Calculated properties

compound & space group & case & measured & method & remark & result \\
\hline
BeLiP & P4/nmm & - & - & derived from diffusion Monte Carlo on cohesion (with LDA's fixed nodes) and from the RPA on formation and cohesion (on r2SCAN's orbitals) & - & RPA underestimation of the cohesive energy 0.08 eV per atom \\
Ge₂Zr & Cmcm & - & - & r2SCAN & - & modulus of rigidity (G) 79 GPa; elastic modulus 193 GPa \\
La3SbN2 & P21/m & - & - & r2SCAN+rVV10 & - & V/N 24.0 Å³/atom \\
Gd3Pd4Zn4 & Immm & - & - & r2SCAN & - & mass per unit volume 9.19 g/cc; energy relative to competing phases 22 meV/atom; E_coh per atom 3.81 eV per atom; density of states at the Fermi energy 0.43 per eV per atom \\
LiLaRh2As2 & P-3m1 & - & - & r2SCAN & - & ΔEf -1.02 eV per atom \\
YHfNi & P4/nmm & - & - & r2SCAN & - & V/N 21.5 Å³/atom \\
Ca₂Sb₂Sr & P-3m1 & (10-12) slab & - & r2SCAN & - & γ_surf 0.56 J/m2 \\
Al2Se2S & Cc & - & - & r2SCAN & - & mass per unit volume 3.32 g/cc; energy relative to competing phases 5 meV/atom; E_coh per atom 4.12 eV per atom \\
GeHgLi₂S₂Se₂ & C2 & - & - & HSE06 & - & calculated direct band gap 2.27 eV; calculated band gap in the presence of spin-orbit coupling 2.19 eV \\
ullmannite-type IrSbSe & P213 & - & - & HSE06, with r2SCAN's spin-orbit correction & - & calculated cell absorber Eg 1.83 eV \\
B4C & Cm & - & B4C (rhombohedral, R-3m): cohesive energy = 6.36 eV per atom (atomization energy from thermochemical data at 298 K) & AFQMC on cohesion (with the RPA's size correction) & - & E_coh (AFQMC) 6.43 eV per atom; relative correlation contribution to the cohesive energy 26 % \\
MgBeTe2 & I-42d & - & - & HSE06 & - & calculated band gap Eg 2.90 eV \\
Bi₅LaO₉ & Cm & - & - & r2SCAN with spin-orbit coupling & - & r²SCAN-calculated overall uniaxial share of spin polarisation at the conduction band edge 77 %; valence-band-edge valley splitting calculated with r²SCAN 1 meV \\
B₂BiO₆Sc & R-3 & - & - & HSE06 & - & calculated direct band gap 5.31 eV \\
CuMn₂O₂₄P₆Ti₃ & P1 & (2 -1 0) slab & - & r2SCAN & may be polar & γ_surf 0.67 J/m2 \\
AsBeCaF & P4/nmm & - & - & G0W0 from r2SCAN, before the exciton & - & calculated Eg (G0W0, no excitonic correction) 2.44 eV \\